Calculated properties

Q: What does r2SCAN+rVV10 give for one Si atom on free-standing graphene with a trivacancy (remark: r2SCAN+rVV10 missed the one such barrier measured; bonds of the sheet break open; the top is no saddle, but the path's highest minimum)?
A: The energy of the penetration transition state with respect to the isolated atom is -8.07 eV and the penetration TS energy referenced to an adatom on the defect-free sheet is -7.50 eV.

Task: estimate the PBEsol ΔSCF on r2SCAN+rVV10 geometries result for an O atom (in C3NiO3; bonded to C, and to W of the surface; one of 2 alike) of the adsorbed product of the step Ni(CO)4 → Ni(CO)3* + CO* on bare W(110) surface (coverage = 0.88/nm2) (remark: not checked against measurements; the product may have lower forms).
Answer: ΔBE(O 1s) vs. O bonded to C in Ni(CO)₄(g) (adsorbate-free surface work function Φ added) -4.49 eV

Task: estimate the CCSD(T)//ωB97X-D3(BJ) result for the gas-phase dissociative ionization e⁻ + La(NH2)(OEt)2 → La(NH2)(OEt)⁺ + OEt + 2 e⁻ (remark: not checked against measurements; a structure keeps a stray imaginary mode).
Answer: thermochemical reaction threshold ΔE(0 K) 9.50 eV

Task: estimate the optB88-vdW//rev-vdW-DF2 result for CHC(C)O* dissociation into CCO* and CH* on Ir(100) (remark: not checked against measurements).
Answer: ΔrE for separately adsorbed species -0.90 eV

Q: What does HSE06 give for a substitutional S atom complexed with a substitutional Sn atom in diamond-cubic Ge (net magnetization 0 μB (q = +2), 1 μB (q = +1))?
A: The mass-weighted atomic displacement between the relaxed +2 and +1 charge states is 1.16 amu^½ Å and the max. atomic displacement, +2/+1 is 0.04 Å.

Q: What does r2SCAN+rVV10 give for the reaction Si-O + H2S → Si-SH + H-O of one molecule with one Si-O bond in porous organosilicate glass (SiCOH) with two methyl groups to three Si (modelled as Si27C18O45H54) (at one 1.61 Å bond picked as typical, with the attacked Si bonded to 4 O, and the leaving O to 2 Si at an angle of 149° to the bond, with the molecule beside it, before it reacts) (remark: the glass is a bond-switching model)?
A: The distance between the attacked Si and the leaving O is 1.61 Å, the distance between the attacked Si and the S of the molecule is 5.12 Å, the interatomic distance between the reacting molecule's S and the migrating H is 1.34 Å and the leaving O–transferred H separation is 3.70 Å.

Q: What does HSE06 give for a Si vacancy near the SiO₂/4H-SiC(1-100) interface (in 4H-SiC, 1.9 Å from interface 1, site coordinated by 4 C) (remark: one site in one model; this method missed its lab check)?
A: The isotropic C-13 hyperfine coupling of the atom with the largest spin density, charge state -3 is 130.4 MHz.

Q: What does RPBE on r2SCAN geometries give for one impact of a neutral 25 eV Ar atom on SiO₂ α-quartz (0001) surface with 9.7 geminal SiOH per square nanometre after addition of 2.8 HCl per square nanometre (incident along the normal, on a line that passes 1.88 Å from Cl 2.1 Å above the top and 0.48 Å from H 0.6 Å above the top, slab at 0 K) (remark: not checked against measurements; one trajectory, not a mean; too near zero to tell its sign)?
A: The net energy change of the relaxed slab plus any departed species at rest, relative to the pristine slab and the free projectile is -0.01 eV.

Task: estimate the r²SCAN result for an unsupported 3.04-nm-thick nanosheet with (111) faces, made of ZrN in Fm-3m (23 atomic layers, Zr-terminated on both sides, T = 300 K, transport along [10-1], projected onto atomic spheres) (remark: magnetic here, unlike the bulk, perhaps spuriously; functionals differ widely on its moments).
Answer: relative surface-state contribution to the ballistic conductance (states with over 75% weight within 5 Å of the surface) 6 %

Q: What does DD-PBE0 on HSE06 geometries give for a substitutional Se impurity at the N site in β-Si₃N₄ (charge -2, spin 1/2, on the N site with 3 Si at a mean 1.74 Å, about C1 symmetry, nucleus: Si with 4 N at 1.70 to 1.75 Å, 5.51 Å from the atom with the most spin) (remark: this charge is never the stable one; the isotropic part lacks core polarization)?
A: The ²⁹Si a_iso is -15.4 MHz and the anisotropic ²⁹Si hyperfine constant b (A∥ = a + 2b) is -0.95 MHz.

Task: estimate the LAK with a full core hole on r2SCAN geometries result for an O atom (neighbours In at 2.15 Å (which has 5 O), In at 2.15 Å (5 O), In at 2.16 Å (5 O), In at 2.26 Å (6 O)) in amorphous mixed oxide of indium, gallium and zinc in the atomic proportions 10:1:1 (pristine, quenched model 5, 1 eV broadening, energies calibrated against the measured ZnO peak) (remark: such values missed their lab check; a learned potential made the glass).
Answer: rising-edge energy at 0.25 Mb in the O K-edge absorption spectrum 531.78 eV, E_centroid (O K-edge XAS, 528–548 eV) 538.25 eV, X-ray absorption peak energy Ep (O K edge, 1st of 2 peaks) 533.9 eV and E_peak (O K-edge XAS, 2nd of 2 peaks) 538.7 eV

Task: estimate the HISS result for H interstitial in amorphous In-Sn-O (In:Sn = 9:1) (Fermi level at the conduction band edge, relative to ½H₂) (remark: a learned potential made the glass; not checked against measurements).
Answer: sample-to-sample standard deviation of E_form at the most favourable site, charge state +1 0.24 eV and standard deviation across samples of the formation energy at the most stable site in charge state -1 (hydride only for charge -1) 0.23 eV

Q: What does ωB97M-V/SMD//B3LYP-D4 give for the second intermediate in the aqueous cleavage of the Si-N bond of Si(NHSiH3)2(NH2)-NHSiH3 (a cluster model of silicon nitride) by two HF (3 further explicit waters, etchant at 1 mol/L, its parts already together, associative path; at this point: adduct)?
A: The Wiberg bond index of the Si–N bond to the leaving group is 0.53, the IAO partial charge of the central Si is 1.76 e, the net atomic charge of the leaving N from IAO population analysis is -0.96 e and the Wiberg bond index of the newly formed Si–F bond is 0.47.

Q: What does DD-RSH-CAM give for a substitutional Mo impurity at the Al site in ordered In₀.₅Al₀.₅P in P-4m2?
A: The shortest Mo–P separation, defect charge +1 is 2.38 Å, the off-centre displacement of the Mo atom at charge +1 is 0.01 Å, the shortest Mo–P separation, defect charge 0 is 2.43 Å, the off-centre displacement of the Mo atom at charge 0 is 0.14 Å, the shortest Mo–P separation, defect charge -1 is 2.47 Å and the off-centre displacement of the Mo atom at charge -1 is 0.05 Å.

Q: What does ωB97X-D3(BJ) give for the transition state of the gas-phase insertion MoHCp(CO)3 + SiF2 → Mo(SiHF2)Cp(CO)3 (S = 0 pathway)?
A: The imag. freq. (abs. value) is 228 cm^-1 and the sum of Hirshfeld charges on the atoms of the first reactant is 0.22 e.

Q: What does HISS give for C on O's site with added H near the interface of amorphous HfO2 on amorphous InGaZn4O7 (3.7 Å into the amorphous InGaZn4O7 from interface 1) (remark: one site in one model; a metastable level in HSE06; includes a wider rearrangement of the stack; the same calculation in HSE06 missed its lab check)?
A: The thermodynamic transition level ε(+4/+3) relative to the valence band maximum of amorphous InGaZn₄O₇ is 2.03 eV.

Task: estimate the r2SCAN+rVV10 on r2SCAN geometries result for an extra Rh atom in amorphous LaAlO3 (charge +1, Fermi level at mid-gap, mean over cells' lowest sites) (remark: not checked against measurements; a learned potential made the glass).
Answer: formation energy in the Rh-rich limit (bulk Rh reference) 1.73 eV and E_sol (ref. free Rh atom) -4.06 eV

Task: estimate the HISS result for a threefold-coordinated Si atom with one dangling bond and three O neighbours, near the interface between SiO₂ and Si₀.₇₅Ge₀.₂₅(001) strained to the Si lattice (3.6 Å into the amorphous SiO2 from interface 2, total charge 0, reaction: Si• + H2S → Si-SH + H) (remark: one path at one site in one model; not checked against measurements).
Answer: IS energy referenced to the separated reactants, neutral dangling bond and gas-phase H₂S 0.07 eV, ΔETS vs. DB⁰ + H₂S(g) 0.28 eV and energy of the final state with respect to the neutral dangling bond plus free H₂S 0.08 eV

Task: estimate the r²SCAN result for Ti_i in amorphous Ru₅₀Zr₅₀ (geometry-optimized from the largest cavities, site average) (remark: a learned potential made the glass).
Answer: atoms-in-molecules (AIM) charge on Ti in its relaxed site 1.03 e, QTAIM atomic volume of Ti at the equilibrium position 12.0 Å³, atomic magnetic moment of Ti at a local energy minimum 0 Bohr magnetons and relaxed NN distance around Ti 2.42 Å

Q: What does HSE06 on r2SCAN+rVV10 geometries give for an α-In2Se3-type monolayer of AlGaTe3 (Te-Al-Te-Ga-Te from the bottom) (relaxed from a polar start, fourfold metal below and sixfold above) (remark: not checked against measurements; the polar form is unstable; another form is lower than the polar one)?
A: The calculated VBM–CBM gap is 0.7 eV.

Task: estimate the rev-vdW-DF2 result for the reaction Ru(Me-amd)2(CO)2* → Ru(CH3NC(CH3)NCH2)(Me-amd)(CO)2* + H* on Ru(0001) precovered with 13.2 Al per nm² (1.59 nm² cell, Me-amd: N,N'-dimethylacetamidinate) (remark: this method missed its lab check on clean surfaces' barriers; the barrier may be too high, as the path starts above the reactants' lowest state; the surface itself rearranges; the layer rearranges into a higher form than its reference, and a lower one may exist; the search may have missed a lower arrangement of the layer; the clean surface was searched harder than the layer; it binds differently on the clean surface).
Answer: change in transition-state energy from the clean surface, with both energies relative to the gas 4.56 eV

Task: estimate the r2SCAN+rVV10 result for the short-circuited Ru/wz-Al₀.₈₆B₀.₁₄N/Ru heterostructure with all layers (0001)-oriented (8-cation-plane film with zigzag chains of the minority cation, hcp Ru strained to the film lattice, single domain, counting planes from the interface P is directed away from) (remark: not checked against measurements; an interface reacted).
Answer: mean cation Bader charge q_Bader in cation plane 1 2.36 e, mean cation Bader charge q_Bader in cation plane 2 2.36 e, mean cation Bader charge q_Bader in cation plane 3 2.36 e, mean cation Bader charge q_Bader in cation plane 4 2.36 e, mean cation Bader charge q_Bader in cation plane 5 2.36 e and mean cation Bader charge q_Bader in cation plane 6 2.36 e

Q: What does RPBE//rev-vdW-DF2 give for SiHCl₃* dissociation to SiHCl₂* + Cl* on the Ni/Si termination of NiSi(111), Cp-precovered at 1.9 nm⁻² (A = 1.54 nm²) (remark: the surface itself rearranges; the layer rearranges into a higher form than its reference, and a lower one may exist; a lower path, on which other bonds change too, may exist; the saddle is mainly another motion than the bond's breaking)?
A: The ETS − E(separately adsorbed products) is 2.81 eV and the apparent activation energy relative to the gas-phase reactant is 1.69 eV.

Q: What does LAK on r2SCAN geometries give for an O atom (neighbours Zn at 2.06 Å (which has 4 O), In at 2.17 Å (5 O), In at 2.22 Å (6 O), In at 2.33 Å (5 O); 2.49 Å from the defect) at an O vacancy (charge 0; the missing O was bonded to 3 In and 1 Zn; nearest metals In at 2.1 Å, Zn at 2.1 Å, In at 2.1 Å, In at 2.4 Å and In at 3.8 Å) in amorphous In-Zn mixed oxide with a molar In-to-Zn ratio of 5:1 (remark: such values missed their lab check; a learned potential made the glass; it may ionize in a larger cell)?
A: The ¹⁷O quadrupolar coupling constant C_Q is 4.01 MHz and the ηQ is 0.20.

Q: What does DD-r2SCAN give for a Cu monovacancy in cuprite (Cu₂O) (total spin moment of 1 μB in the 0 charge state and 0 μB in the -1 charge state, with a metastable structure in the 0 charge state) (remark: such values missed their lab check)?
A: The Eem for electron capture at q = 0 (vertical, if radiative) is 1.64 eV and the vertical excitation energy from the VBM to the defect level, initial charge state 0 is 0.50 eV.

Q: What does CCSD(T)//ωB97X-D3(BJ) give for the gas-phase formation of Ta(CH₃S)(CH₃)₃Cl and HCl from Ta(CH₃)₃Cl₂ and CH₃SH by protonolysis (remark: the same calculation in ωB97M-V missed its lab check on activation energies; its basis overbinds saddles with such heavy atoms, so the barrier is probably too low)?
A: The 298 K activation enthalpy for the singlet channel measured from the separated-reactant asymptote is 74.9 kJ/mol.

Task: estimate the HSE06 ΔSCF on r2SCAN geometries result for a Ga atom (with a share of the trapped electrons; neighbours O at 1.83, 1.94 and 1.98 Å; nearest metal In at 2.70 Å; 3.02 Å from the defect) at an O vacancy holding one H (charge -1; as H on metal; the missing O was bonded to 2 In, 1 Ga and 1 Zn; nearest metals In at 2.0 Å, In at 2.2 Å, Zn at 2.5 Å, Ga at 3.0 Å and Zn at 3.1 Å) in amorphous mixed oxide of indium, gallium and zinc in the atomic proportions 2:1:3 (remark: not checked against measurements; a learned potential made the glass; metals trap two of the electrons, and in HSE06 such forms are almost never as stable as charge +1; without the cell's charged background, about 0.2 eV higher per unit of positive charge).
Answer: Ga 2p core-level binding energy shift relative to the Ga average in the defect-free film -0.43 eV

Q: What does HSE06 give for an O vacancy near the interfaces of HfO₂ over SiO₂ on Si(001) (0.8 Å into the amorphous SiO2 from interface 3, the second interface of SiO2 with HfO2, at a site bonded to 2 Hf + 1 Si, Fermi level at the VBM of Si, against O2 molecules) (remark: one site in one model; not converged with the cell's size; not checked against measurements)?
A: The ΔEf, charge state +2 is 5.47 eV.

Q: What does B2GP-PLYP-D3(BJ)//ωB97X-D3(BJ) give for the gas-phase ion-pair formation e⁻ + SbMe2(OSiMe3) → SbMe(OSiMe3)⁺ + CH3⁻ + e⁻ (remark: not checked against measurements)?
A: The thermochemical reaction threshold ΔE(0 K) is 9.53 eV.

Q: What does PBEsol give for the P21/c monoclinic phase of Hf₀.₅Zr₀.₅O₂ with Sr dopants at 6.25% of cation sites and charge-neutralizing O vacancies at 3.12% of sites (polar-phase (001) in-plane lattice, ε∥ = +2%, this phase in its lowest-energy epitaxial orientation, single quasirandom Hf₁₅Zr₁₅Sr₂O₆₂ supercell) (remark: not checked against measurements)?
A: The ⟨ε^S⟩, static relative permittivity is 19.4, the εzz(0) at fixed strain, z along the film normal, long and twofold axes perpendicular to z is 21.7, the mean optical dielectric constant is 4.98, the smallest principal component of the clamped static dielectric tensor is 16.6, the middle eigenvalue of the static dielectric tensor at fixed strain is 20.0 and the ε_max^S (static, largest principal value) is 21.8.

Task: estimate the PBEsol + non-self-consistent spin-orbit coupling on rescaled r2SCAN geometries result for a free-standing 3.09 nm thick (100) film of OsSi in Pm-3m (21 atomic layers, both faces Si-terminated, 300 K, current along [010]) (remark: not checked against measurements; functionals differ widely on its moments; run without spin, though it may be magnetic).
Answer: ballistic conductance per unit width for a Fermi level shift of -0.2 eV 20.1 G₀/nm, ballistic conductance per unit width for a Fermi level shift of -0.1 eV 19.0 G₀/nm, ballistic conductance per unit width for a Fermi level shift of +0.1 eV 16.9 G₀/nm and ballistic conductance per unit width for a Fermi level shift of +0.2 eV 15.8 G₀/nm

Task: estimate the r²SCAN result for a Zn atom (bonded to 3 O; to 4 O without the defect; 2.60 Å from the defect) at an O vacancy (charge 0; the missing O was bonded to 5 Zn; nearest metals Zn at 1.9 Å, Zn at 2.0 Å, Zn at 2.1 Å, Zn at 2.4 Å and Zn at 2.6 Å) in amorphous Ga-Zn oxide (Ga:Zn = 1:5) (remark: not checked against measurements; a learned potential made the glass; with the core hole its sign may differ).
Answer: initial-state Zn 1s core-level shift (CLS) from the mean Zn binding energy in the defect-free film 0.90 eV and initial-state Zn 1s core-level shift (CLS) from the same atom's binding energy in the pristine structure 0.38 eV